Computed values

We ran r²SCAN+rVV10 on LaZnSiSb [P-3m1] and found that its E_form is -0.65 eV/atom.

We ran r²SCAN+rVV10 on In₃SbS₄ [P-4m2, #115] and found that its total magnetic moment per atom is 0.00 μ_B/atom.

We ran r2SCAN meta-GGA on AlCu₃O₆ [R3, #146] (remark: the magnetic order is undecided) and found that its site magnetic moment (max.) is 0.98 μ_B, its μ0M is 0.25 T and its magnetic energy difference ΔE = E_other − EFM (lowest-energy other order) is -61 meV per magnetic atom.

When Ir₃NiFe₆ [R3m, #160] is calculated with r2SCAN meta-GGA, the E_form is -0.13 eV/atom.

When AlIn₂FeO₆ [P-6m2, #187] is calculated with r²SCAN+U, the computed band-gap energy is 2.10 eV.

When Sc₂Si [I4/mmm, #139] is calculated with r2SCAN meta-GGA, the computed band-gap energy is 0.00 eV.

We ran r2SCAN meta-GGA on NbZr₂SrN₅ [C2/m, #12] and found that its computed Eg^dir is 0.40 eV.

We ran r2SCAN meta-GGA on RuNpMgO₆ [P-1, #2] and found that its E_form is -2.41 eV/atom.